## amorphous Ga-Zn-O with Ga:Zn = 5:1, Ga atom (bonded to 4 O; 3.82 Å from the defect) at interstitial H (charge +1; as a hydroxyl; nearest metals Ga at 2.4 Å, Ga at 2.6 Å, Ga at 2.6 Å, Ga at 2.8 Å and Ga at 3.4 Å)
r2SCAN meta-GGA results
remark: not checked against measurements; a learned potential made the glass; includes a lasting rearrangement of the glass; without the cell's charged background, about 0.2 eV higher per unit of positive charge; with the core hole its sign may differ
initial-state contribution to the Ga 1s binding energy shift from the average over Ga atoms in the defect-free film: 0.37 eV
initial-state Ga 1s core-level binding energy shift relative to the same atom in the defect-free structure: 0.06 eV

## non-crystalline InGaZnO4 formed by cooling at 3 kelvin per picosecond, Ga atom (with a share of the trapped electrons; neighbours O at 1.93, 2.03, 2.03 and 2.07 Å; nearest metal Ga at 2.60 Å; 1.21 Å from the defect) at an O vacancy holding one H (charge -1; as H on metal; the missing O was bonded to 1 In, 1 Ga and 2 Zn; nearest metals Ga at 1.2 Å, Ga at 1.7 Å, Ga at 2.8 Å, Zn at 3.0 Å and In at 3.3 Å)
r2SCAN meta-GGA results
remark: not checked against measurements; a learned potential made the glass; it may ionize in a larger cell; metals trap two of the electrons, and in HSE06 such forms are almost never as stable as charge +1; without the cell's charged background, about 0.2 eV higher per unit of positive charge; with the core hole its sign may differ
initial-state contribution to the Ga 1s binding energy shift from the average over Ga atoms in the defect-free film: 0.08 eV
initial-state Ga 1s core-level binding energy shift relative to the same atom in the defect-free structure: 0.01 eV

## amorphous In-Ga-O with In:Ga = 1:1, Ga atom (with a share of the trapped electrons; neighbours O at 1.86, 1.88, 1.98 and 2.05 Å; nearest metal In at 2.70 Å; 3.07 Å from the defect) at an O vacancy holding one H (charge -1; as H on metal; the missing O was bonded to 4 In; nearest metals In at 2.1 Å, In at 2.3 Å, In at 2.3 Å, In at 2.6 Å and Ga at 3.1 Å)
r2SCAN meta-GGA results
remark: not checked against measurements; a learned potential made the glass; it may ionize in a larger cell; metals trap two of the electrons, and in HSE06 such forms are almost never as stable as charge +1; without the cell's charged background, about 0.2 eV higher per unit of positive charge; with the core hole its sign may differ
initial-state contribution to the Ga 1s binding energy shift from the average over Ga atoms in the defect-free film: 0.07 eV
initial-state Ga 1s core-level binding energy shift relative to the same atom in the defect-free structure: -0.15 eV

## In-Ga-Zn oxide (amorphous, 5:1:6 metal atomic ratio), Ga atom (bonded to 4 O; 3.57 Å from the defect) at an O vacancy holding one H (charge -1; as H on metal; the missing O was bonded to 2 In and 2 Zn; nearest metals Zn at 2.0 Å, Zn at 2.1 Å, In at 2.1 Å, In at 2.3 Å and In at 3.7 Å)
r2SCAN meta-GGA results
remark: not checked against measurements; a learned potential made the glass; metals trap two of the electrons, and in HSE06 such forms are almost never as stable as charge +1; includes a lasting rearrangement of the glass; without the cell's charged background, about 0.2 eV higher per unit of positive charge; with the core hole its sign may differ
initial-state contribution to the Ga 1s binding energy shift from the average over Ga atoms in the defect-free film: -0.16 eV
initial-state Ga 1s core-level binding energy shift relative to the same atom in the defect-free structure: -0.07 eV

## In-Ga-Zn oxide (amorphous, 4:1:1 metal atomic ratio), Ga atom (bonded to 4 O; to 5 O without the defect; 3.68 Å from the defect) at an O vacancy holding one H (charge -1; as H on metal; the missing O was bonded to 3 In and 1 Ga; nearest metals In at 2.2 Å, In at 2.2 Å, Ga at 2.6 Å, In at 2.9 Å and In at 3.0 Å)
r2SCAN meta-GGA results
remark: not checked against measurements; a learned potential made the glass; metals trap two of the electrons, and in HSE06 such forms are almost never as stable as charge +1; includes a lasting rearrangement of the glass; without the cell's charged background, about 0.2 eV higher per unit of positive charge; with the core hole its sign may differ
initial-state contribution to the Ga 1s binding energy shift from the average over Ga atoms in the defect-free film: 0.28 eV
initial-state Ga 1s core-level binding energy shift relative to the same atom in the defect-free structure: 0.03 eV

## amorphous In-Ga-O with In:Ga = 1:5, Ga atom (bonded to 5 O; 3.56 Å from the defect) at an O vacancy holding two H (charge +2; as one H on metal and a hydroxyl; the missing O was bonded to 3 Ga; nearest metals Ga at 2.0 Å, Ga at 2.2 Å, Ga at 2.6 Å, Ga at 3.2 Å and Ga at 3.4 Å)
r2SCAN meta-GGA results
remark: not checked against measurements; a learned potential made the glass; without the cell's charged background, about 0.2 eV higher per unit of positive charge; with the core hole its sign may differ
initial-state contribution to the Ga 1s binding energy shift from the average over Ga atoms in the defect-free film: 0.56 eV
initial-state Ga 1s core-level binding energy shift relative to the same atom in the defect-free structure: 0.42 eV

## amorphous In-Ga-O with In:Ga = 1:2, Ga atom (neighbours O at 1.82, 1.82, 1.88 and 1.89 Å; nearest metal Ga at 3.05 Å), non-defective cell, melt-quench realization 1
r2SCAN meta-GGA results
remark: not checked against measurements; a learned potential made the glass
initial-state contribution to the Ga 1s binding energy shift from the average over Ga atoms in the defect-free film: 0.10 eV

## In-Ga-Zn oxide (amorphous, 5:1:3 metal atomic ratio), Ga atom (bonded to 4 O; 3.20 Å from the defect) at an O vacancy (charge 0; the missing O was bonded to 2 In and 2 Zn; nearest metals Zn at 1.7 Å, Zn at 1.8 Å, In at 2.4 Å, In at 2.7 Å and Zn at 2.7 Å)
r2SCAN meta-GGA results
remark: not checked against measurements; a learned potential made the glass; with the core hole its sign may differ
initial-state contribution to the Ga 1s binding energy shift from the average over Ga atoms in the defect-free film: -0.16 eV
initial-state Ga 1s core-level binding energy shift relative to the same atom in the defect-free structure: -0.01 eV

## In-Ga-Zn oxide (amorphous, 1:3:6 metal atomic ratio), Ga atom (bonded to 4 O; 3.02 Å from the defect) at an O vacancy holding one H (charge +1; as H on metal; the missing O was bonded to 2 Ga and 2 Zn; nearest metals Ga at 1.9 Å, Zn at 2.1 Å, Zn at 2.5 Å, Ga at 3.0 Å and Zn at 3.1 Å)
r2SCAN meta-GGA results
remark: not checked against measurements; a learned potential made the glass; without the cell's charged background, about 0.2 eV higher per unit of positive charge; with the core hole its sign may differ
initial-state contribution to the Ga 1s binding energy shift from the average over Ga atoms in the defect-free film: -0.02 eV
initial-state Ga 1s core-level binding energy shift relative to the same atom in the defect-free structure: 0.26 eV

## In-Ga-Zn oxide (amorphous, 1:3:2 metal atomic ratio), Ga atom (with a share of the trapped electrons; neighbours O at 1.89, 1.91, 2.04 and 2.10 Å; nearest metal Ga at 2.45 Å; 2.42 Å from the defect) at interstitial H (charge -1; as a hydroxyl; nearest metals Ga at 2.4 Å, Zn at 2.7 Å, Ga at 2.9 Å, In at 3.1 Å and In at 3.2 Å)
r2SCAN meta-GGA results
remark: not checked against measurements; a learned potential made the glass; metals trap two of the electrons, and in HSE06 such forms are almost never as stable as charge +1; includes a lasting rearrangement of the glass; without the cell's charged background, about 0.2 eV higher per unit of positive charge; with the core hole its sign may differ
initial-state contribution to the Ga 1s binding energy shift from the average over Ga atoms in the defect-free film: 0.07 eV
initial-state Ga 1s core-level binding energy shift relative to the same atom in the defect-free structure: -0.10 eV

## In-Ga-Zn oxide (amorphous, 2:2:1 metal atomic ratio), Ga atom (bonded to 4 O; 3.72 Å from the defect) at interstitial H (charge -1; as H on metal; nearest metals In at 1.8 Å, In at 2.1 Å, Ga at 3.3 Å, Zn at 3.4 Å and In at 3.6 Å)
r2SCAN meta-GGA results
remark: not checked against measurements; a learned potential made the glass; usually not the lowest form at this charge; without the cell's charged background, about 0.2 eV higher per unit of positive charge; with the core hole its sign may differ
initial-state contribution to the Ga 1s binding energy shift from the average over Ga atoms in the defect-free film: -0.09 eV
initial-state Ga 1s core-level binding energy shift relative to the same atom in the defect-free structure: -0.06 eV

## amorphous In-Ga-Zn oxide (In:Ga:Zn = 1:1:4), Ga atom (bonded to 4 O; 3.38 Å from the defect) at an O vacancy (charge 0; the missing O was bonded to 1 Ga and 2 Zn; nearest metals Ga at 1.5 Å, Zn at 1.7 Å, Zn at 1.7 Å, Zn at 3.4 Å and Zn at 3.4 Å)
r2SCAN meta-GGA results
remark: not checked against measurements; a learned potential made the glass; with the core hole its sign may differ
initial-state contribution to the Ga 1s binding energy shift from the average over Ga atoms in the defect-free film: -0.12 eV
initial-state Ga 1s core-level binding energy shift relative to the same atom in the defect-free structure: -0.07 eV

## amorphous Ga-Zn oxide (Ga:Zn = 1:1), Ga atom (bonded to 4 O; 3.78 Å from the defect) at an O vacancy (charge +2; the missing O was bonded to 2 Ga and 1 Zn; nearest metals Zn at 2.7 Å, Ga at 2.7 Å, Ga at 3.1 Å, Zn at 3.7 Å and Ga at 3.8 Å)
r2SCAN meta-GGA results
remark: not checked against measurements; a learned potential made the glass; without the cell's charged background, about 0.2 eV higher per unit of positive charge; with the core hole its sign may differ
initial-state contribution to the Ga 1s binding energy shift from the average over Ga atoms in the defect-free film: 0.37 eV
initial-state Ga 1s core-level binding energy shift relative to the same atom in the defect-free structure: 0.10 eV

## In-Ga-Zn oxide (amorphous, 4:2:3 metal atomic ratio), Ga atom (bonded to 4 O; 3.78 Å from the defect) (the lower in shift of 2 such) at an O vacancy (charge 0; the missing O was bonded to 2 In and 1 Ga; nearest metals Ga at 1.4 Å, In at 1.8 Å, In at 2.3 Å, Zn at 2.7 Å and Zn at 3.4 Å)
r2SCAN meta-GGA results
remark: not checked against measurements; a learned potential made the glass; with the core hole its sign may differ
initial-state contribution to the Ga 1s binding energy shift from the average over Ga atoms in the defect-free film: 0.10 eV
initial-state Ga 1s core-level binding energy shift relative to the same atom in the defect-free structure: -0.10 eV

## In-Ga-Zn oxide (amorphous, 2:1:2 metal atomic ratio), Ga atom (bonded to 5 O; 3.50 Å from the defect) at interstitial H (charge -1; as H on metal; nearest metals Zn at 1.8 Å, In at 1.8 Å, Zn at 3.0 Å, Ga at 3.0 Å and In at 3.0 Å)
r2SCAN meta-GGA results
remark: not checked against measurements; a learned potential made the glass; usually not the lowest form at this charge; includes a lasting rearrangement of the glass; without the cell's charged background, about 0.2 eV higher per unit of positive charge; with the core hole its sign may differ
initial-state contribution to the Ga 1s binding energy shift from the average over Ga atoms in the defect-free film: -0.10 eV
initial-state Ga 1s core-level binding energy shift relative to the same atom in the defect-free structure: -0.03 eV

## amorphous Ga2O3, Ga atom (bonded to 4 O; 2.96 Å from the defect) at an O vacancy holding one H (charge +1; as H on metal; the missing O was bonded to 3 Ga; nearest metals Ga at 1.9 Å, Ga at 2.2 Å, Ga at 2.3 Å, Ga at 3.3 Å and Ga at 3.7 Å)
r2SCAN meta-GGA results
remark: not checked against measurements; a learned potential made the glass; without the cell's charged background, about 0.2 eV higher per unit of positive charge; with the core hole its sign may differ
initial-state contribution to the Ga 1s binding energy shift from the average over Ga atoms in the defect-free film: 0.05 eV
initial-state Ga 1s core-level binding energy shift relative to the same atom in the defect-free structure: 0.12 eV

## amorphous Ga-Zn-O with Ga:Zn = 2:1, Ga atom (bonded to 4 O; 3.14 Å from the defect) at an O vacancy (charge +2; the missing O was bonded to 3 Ga; nearest metals Ga at 2.0 Å, Ga at 2.2 Å, Ga at 2.4 Å, Zn at 3.1 Å and Ga at 3.1 Å)
r2SCAN meta-GGA results
remark: not checked against measurements; a learned potential made the glass; without the cell's charged background, about 0.2 eV higher per unit of positive charge; with the core hole its sign may differ
initial-state contribution to the Ga 1s binding energy shift from the average over Ga atoms in the defect-free film: 0.41 eV
initial-state Ga 1s core-level binding energy shift relative to the same atom in the defect-free structure: 0.66 eV

## amorphous In-Ga-Zn oxide (In:Ga:Zn = 1:2:1), Ga atom (neighbours O at 1.79, 1.86, 1.86 and 1.90 Å; nearest metal In at 3.11 Å), defect-free, quenched sample 1
r2SCAN meta-GGA results
remark: not checked against measurements; a learned potential made the glass
initial-state contribution to the Ga 1s binding energy shift from the average over Ga atoms in the defect-free film: 0.00 eV

## amorphous In-Ga-Zn oxide (In:Ga:Zn = 2:1:3), Ga atom (bonded to 5 O; 3.15 Å from the defect) at an O vacancy holding two H (charge +2; as one H on metal and a hydroxyl; the missing O was bonded to 1 In and 3 Zn; nearest metals Zn at 1.7 Å, Zn at 2.2 Å, Zn at 2.2 Å, In at 2.5 Å and Zn at 3.0 Å)
r2SCAN meta-GGA results
remark: not checked against measurements; a learned potential made the glass; without the cell's charged background, about 0.2 eV higher per unit of positive charge; with the core hole its sign may differ
initial-state contribution to the Ga 1s binding energy shift from the average over Ga atoms in the defect-free film: -0.17 eV
initial-state Ga 1s core-level binding energy shift relative to the same atom in the defect-free structure: 0.07 eV